{"compound": "KHgTlCl₆", "space_group": "P312", "method": "PET-OMAD-S (machine-learned potential)", "compression modulus [GPa]": 14}
{"compound": "CdRhF6", "space_group": "P-31c", "method": "MACE-MPA-0 (machine-learned potential)", "compression modulus [GPa]": 29}
{"compound": "ScInSe3", "space_group": "R3m", "system": "on the lattice of YInSe3", "method": "rev-vdW-DF2", "compression modulus [GPa]": 20}
{"compound": "TaWNiAl", "space_group": "F4̄3m", "method": "DFT (r2SCAN)", "compression modulus [GPa]": 201}
{"compound": "CoAg7", "space_group": "Fm-3m", "system": "on the lattice of CoPd7", "method": "hybrid DFT (HSE06)", "remark": "doubtful", "compression modulus [GPa]": 204}
{"compound": "Sc₃ZrRu₄", "space_group": "C2/m", "method": "DFT (PBEsol)", "compression modulus [GPa]": 168}
{"compound": "CsZn4P3", "space_group": "R-3m", "method": "DFT (PBEsol)", "compression modulus [GPa]": 56}
{"compound": "Ag₆CdAl", "space_group": "P4/mmm", "method": "PET-OMat-S (machine-learned potential)", "compression modulus [GPa]": 85}
{"compound": "Hf₂ZrN", "space_group": "Cmmm", "method": "PET-MAD-S 1.6 (machine-learned potential)", "compression modulus [GPa]": 124}
{"compound": "RuIn₂", "space_group": "P4/mmm", "method": "hybrid DFT (HSE06)", "compression modulus [GPa]": 119}
{"compound": "Hf4Ru5Zn", "space_group": "P4/mmm", "method": "PET-MAD-S 1.6 (machine-learned potential)", "compression modulus [GPa]": 162}
{"compound": "chalcopyrite copper aluminum disulfide", "experimental value": "bulk modulus = 99 GPa (chalcopyrite)", "method": "PET-OMAD-S (machine-learned potential)", "compression modulus [GPa]": 87}